[r²SCAN+rVV10] ZrVAs(1 1 2) slab [I4/mmm]: work function = 4.01 eV